When Ge_Si-Al_Si in alpha-quartz silicon(IV) oxide (charge 0, spin 1/2, about C1 symmetry, nucleus: O with 1 Si at 1.59 Å and 1 Al at 1.69 Å, 2.72 Å from the atom with the most spin) is calculated with PBEsol on HSE06 geometries (remark: HSE06, which gave the structure, may spread the hole too far), the Fermi contact hyperfine coupling a_iso of ¹⁷O is -2.33 MHz, the ¹⁷O anisotropic HFCC A_aniso (A∥ = A_iso + 2A_aniso) is -15.7 MHz, the nuclear quadrupole coupling constant of ¹⁷O is -2.90 MHz and the net spin within the atom's Voronoi cell is 0.102 electrons.
We ran hybrid DFT (HSE06) on H_i-F_O in corundum (aluminum(III) oxide) (charge +1, spin 1/2, about C1 symmetry, nucleus: O with 4 Al at 1.86 to 1.98 Å and 1 H at 2.05 Å, 2.05 Å from the atom with the most spin) (remark: this charge is never the stable one) and found that its Fermi contact hyperfine coupling a_iso of ¹⁷O is -28.7 MHz, its ¹⁷O anisotropic HFCC A_aniso (A∥ = A_iso + 2A_aniso) is -7.67 MHz, its nuclear quadrupole coupling constant of ¹⁷O is 2.22 MHz, its η is 0.54, its net spin within the atom's Voronoi cell is 0.041 electrons and its integrated s spin density inside the atomic PAW sphere is 0.003 electrons.
When As_Zn in zincite (zinc monoxide) (charge +2, spin 1/2, about C3v symmetry, nucleus: O with 4 Zn at 1.96 to 2.03 Å, 3.1 Å from the atom with the most spin) is calculated with hybrid DFT (HSE06) (remark: this charge is never the stable one), the Fermi contact hyperfine coupling a_iso of ¹⁷O is -12.2 MHz, the ¹⁷O anisotropic HFCC A_aniso (A∥ = A_iso + 2A_aniso) is -2.18 MHz, the nuclear quadrupole coupling constant of ¹⁷O is 0.41 MHz, the η is 0.00, the net spin within the atom's Voronoi cell is 0.016 electrons and the integrated s spin density inside the atomic PAW sphere is 0.001 electrons.
When Vac_O in ferroelectric orthorhombic hafnium(IV) oxide (charge +1, spin 1/2, on the O site with 3 Hf at a mean 2.10 Å, about C1 symmetry, nucleus: O with 4 Hf at 2.12 to 2.29 Å, 2.12 Å from the atom with the most spin) is calculated with hybrid DFT (HSE06) (remark: the electron may be partly the host's own), the Fermi contact hyperfine coupling a_iso of ¹⁷O is -12.1 MHz, the ¹⁷O anisotropic HFCC A_aniso (A∥ = A_iso + 2A_aniso) is -1.95 MHz, the nuclear quadrupole coupling constant of ¹⁷O is -1.15 MHz, the η is 0.82, the net spin within the atom's Voronoi cell is 0.013 electrons and the integrated s spin density inside the atomic PAW sphere is 0.001 electrons.
When Mg_Hf in hafnium zirconate [Pc] (polar orthorhombic phase, Hf and Zr in alternate (001) planes, charge -1, spin 1/2, about C1 symmetry, nucleus: O with 1 Mg at 2.11 Å, 1 Hf at 2.26 Å and 1 Zr at 2.28 Å, with the most spin) is calculated with r2SCAN on HSE06 geometries (remark: in a test radical the isotropic part was over 25% off the all-electron value), the Fermi contact hyperfine coupling a_iso of ¹⁷O is -92.8 MHz and the ¹⁷O anisotropic HFCC A_aniso (A∥ = A_iso + 2A_aniso) is -116 MHz.
We ran PBEsol on HSE06 geometries on Vac_Zr in monoclinic zirconium(IV) oxide (charge -1, spin 1/2, about C1 symmetry, nucleus: O with 1 O at 1.31 Å and 1 Zr at 2.75 Å, part of the defect and with the most spin) (remark: the state is in doubt) and found that its Fermi contact hyperfine coupling a_iso of ¹⁷O is -23.6 MHz, its ¹⁷O anisotropic HFCC A_aniso (A∥ = A_iso + 2A_aniso) is -94.9 MHz, its nuclear quadrupole coupling constant of ¹⁷O is 16.3 MHz and its net spin within the atom's Voronoi cell is 0.571 electrons.
We ran hybrid DFT (HSE06) on Vac_Zn-Sn_In in indium gallium zinc oxide [P2/m] (Ga and Zn ordered in rows, charge 0, spin 1/2, on the In site with 6 O at a mean 2.19 Å, about C1 symmetry, nucleus: O with 2 Ga at 1.87 to 2.17 Å and 2 Zn at 2.00 to 2.02 Å, 2.53 Å from the atom with the most spin) (remark: this charge is never the stable one) and found that its Fermi contact hyperfine coupling a_iso of ¹⁷O is -12.6 MHz, its ¹⁷O anisotropic HFCC A_aniso (A∥ = A_iso + 2A_aniso) is -13.9 MHz, its nuclear quadrupole coupling constant of ¹⁷O is -2.80 MHz, its η is 0.19, its net spin within the atom's Voronoi cell is 0.076 electrons and its integrated s spin density inside the atomic PAW sphere is 0.002 electrons.